Calculated properties

Q: What does r²SCAN give for the W-C pair (W on Mo's site and interstitial C) in Mo (space group Im-3m, cubic) (108-site supercell, pair separation 3.94 Å, 1 common host neighbor, C coordinated by 6 Mo)?
A: The d_min(C-Mo) is 1.95 Å.